First-principles data

compound; symmetry; system; method; remark; result
amorphous Si3N4 with 4.3 NH2 and 4.3 NH per nm²; -; reaction CoCp(CO)2 → Co(C5H5)(CO)* + CO (CoCp(CO)2 = dicarbonyl(cyclopentadienyl)cobalt), 1.16 nm² cell; optB88-vdW//r2SCAN+rVV10; "r2SCAN+rVV10 missed its lab check on barriers; a spin crossing wasn't calculated; its edge-sharing tetrahedra may be unusually reactive; its electronic state is in doubt; one patch of a glass that a learned potential made; the slab has a lower form"; "activation barrier (from the adsorbed state) 1.46 eV; transition-state energy (relative to the separated reactants) 0.65 eV"
SiClOC(CH3)(CHC(CH3)(O)) adsorbed on Ru/Si-terminated CsCl-type RuSi(110); -; -; rev-vdW-DF2; -; "shortest bond from adsorbate C to surface Ru 2.25 Å; shortest bond from adsorbate O to surface Si 1.70 Å; shortest bond from adsorbate Si to surface Ru 2.38 Å; shortest bond from adsorbate Si to surface Si 2.74 Å; longest C-C bond length within the adsorbate 1.52 Å; longest C-O bond length within the adsorbate 1.44 Å"
4H-SiC; -; H–Mg defect pair (H_i–Mg_Si), 4H polytype, charge 0, spin 1/2, on the quasi-cubic site of Si, about C1 symmetry, nucleus: C with 3 Si at 1.85 to 1.87 Å and 1 Mg at 2.07 Å, with the most spin; HSE; -; "principal ¹³C hyperfine value (smallest in size) -1.14 MHz; principal ¹³C hyperfine value (middle in size) -1.29 MHz; principal ¹³C hyperfine value (largest in size) 133 MHz; core-polarization part of the isotropic ¹³C hyperfine coupling -51.9 MHz"
interstitial H in amorphous In-Ga-Zn-O with an In:Ga:Zn atomic ratio of 1:3:2; -; model 5 (168 atoms/cell); HSE06 (relaxed in HSE06) + transition-state theory with r2SCAN prefactors; "a learned potential made the glass; the activation energy is too high, to judge by measurements"; "activation energy of the defect's diffusivity (charge +1, 100 to 400 °C) 1.44 eV; log10 of the diffusivity's Arrhenius prefactor in cm²/s (charge +1, 100 to 400 °C) -1.2"
one Li atom on substrate-free monolayer 1H-MoSe2 with an isolated O_Se point defect in the top Se sublayer; -; adsorbed state for incidence from below; r2SCAN+rVV10; -; "Bader charge of Li 0.90 e; Hirshfeld moment of Li 0.00 μB; net spin moment 1 μB; shortest Li-Se distance 2.48 Å"
single adatom of Co on Cu(111) with one quarter of its top-layer sites taken by In; -; -; transition-state theory on RPBE with r2SCAN+rVV10's prefactor; "not checked against measurements; the added element's arrangement is assumed"; "rate per path of hopping in the easiest direction (25 °C) 16000 s⁻¹; rate per path of hopping in the easiest direction (100 °C) 730000 s⁻¹; rate per path of hopping in the easiest direction (250 °C) 5.8e+07 s⁻¹; rate per path of hopping in the easiest direction (400 °C) 6.6e+08 s⁻¹"
corundum (Al2O3); -; W atom occupying an Al lattice site (W_Al), ground-state configuration in each charge state; DD-r2SCAN; not checked against measurements; "transition level above valence band (+2/+1) 3.98 eV; pressure coefficient of the transition level's height above the valence band (+2/+1) -3 meV/GPa; pressure coefficient of the transition level's depth below the conduction band (+2/+1) 53 meV/GPa"
low-cristobalite SiO2 (101) facet carrying trimethylsilyloxy groups at 2.4/nm² and OH at 2.4/nm²; -; "O atom (in C5H2F6O2; bonded to C, and to Si of the surface; accepting an H bond from O) of reacted hexafluoroacetylacetone (enol) (turned into C6H5F6O2 (with CH3 from the slab, on Si)), surface coverage 0.61 nm⁻²"; r2SCAN ΔSCF on r2SCAN+rVV10 geometries; "its lab check passed, but had no case like this; one of several forms of this termination; other products may be lower"; "core-level O 1s binding energy (from the vacuum level of the adsorbate-free surface, calibrated to one measured line) 537.37 eV; core-level O 1s binding-energy shift (relative to the substrate's own line) 0.10 eV; initial-state part of the O 1s shift (relative to the substrate's own line) 0.38 eV; final-state (screening) part of the O 1s shift (relative to the substrate's own line) -0.28 eV"
the reactant complex of the gas-phase oxidative addition Ir(C2H4)Cp + CH3CH2I → Ir(C2H4)(C2H5)CpI; -; singlet; r2SCAN-D4//ωB97X-D3(BJ); not checked against measurements; enthalpy at 298 K relative to the separated reactants -103.2 kJ/mol
monoclinic ZrO2; P21/c; Si–C defect pair (Si_Zr–C_O), charge +2, on the O site with 3 Zr at 2.05 to 2.16 Å, atom: Zr with 6 O at 2.04 to 2.29 Å and 1 C at 2.44 Å, 2.2 Å from the defect; PBEsol ΔSCF on r2SCAN geometries; such values missed their lab check, which had only other elements; core-level Zr 3d binding-energy shift (relative to the perfect crystal) -0.13 eV
gas-phase reaction VO(OiPr)3 + HF → VOF(OiPr)2 + iPrOH; -; -; transition-state theory on CCSD(T)//PBE0-D3(BJ); "not checked against measurements; the barrier from the reactants' complex may be much higher"; "log10 of the rate per molecule in s⁻¹ under 100 Pa of the co-reactant (200 °C) 1.0; log10 of the rate per molecule in s⁻¹ under 100 Pa of the co-reactant (300 °C) 1.4; log10 of the rate per molecule in s⁻¹ under 100 Pa of the co-reactant (400 °C) 1.6"
InGaZnO4 (amorphous, low density, 5.53 g/cm³); -; "O atom (bonded to 1 Ga and 3 Zn; 4.00 Å from the defect) at interstitial H (charge +1; as a hydroxyl; nearest metals Zn at 2.4 Å, Zn at 2.4 Å, Zn at 2.4 Å, Ga at 2.4 Å and In at 2.7 Å)"; HSE06 on r2SCAN geometries; "such values missed their lab check; a learned potential made the glass"; quadrupole coupling C_Q of ¹⁷O 4.18 MHz
aqueous cleavage of the Y-O bond of Y(OH)2(H2O)-OSi(OH)3 (a cluster model of a silicate of Y) by water; -; hydrolysis pathway, in pure water, 3 extra water molecules treated explicitly; ωB97M-V/SMD//B3LYP-D4; "this method missed its lab check; includes the metal's uptake of water; the metal may hold too few waters; forms with a further bridge, which can be much lower, were left out"; "electronic energy of the reactant complex relative to the separated reactants -105.0 kJ/mol; electronic energy of the transition state relative to the separated reactants (Y-O breaks) -65.3 kJ/mol; electronic energy of the product complex relative to the separated reactants -78.9 kJ/mol"
anti-aligned van der Waals bilayer of PtSe2 with an AbC bottom layer and a CbA top layer; -; compressive normal stress of 8 GPa across the layers, letters run bottom to top, capital letters denote anions; optB86b-vdW; "not checked against measurements; sensitive to the choice of valence shells"; "energy (enthalpy) relative to AbC AcB stacking 624.14 meV per unit cell; interlayer spacing between the facing atomic planes 3.110 Å"
bare TiN(100); -; N atom (bonded to N, and to Ti of the surface) of intact adsorbed N2, coverage 0.86 per nm²; PBEsol ΔSCF on r2SCAN+rVV10 geometries; not checked against measurements; core-level N 1s binding-energy shift (relative to N bonded to N in gaseous N2, after adding the adsorbate-free surface's work function) -6.78 eV
β′-ZnAu; -; r2SCAN-relaxed structure; GGA-PBEsol; the lattice has imaginary phonons at 295 K in one or more functionals; product ρλ of resistivity and mean free path (constant mean free path) 8.23 ×10⁻¹⁶ Ω m²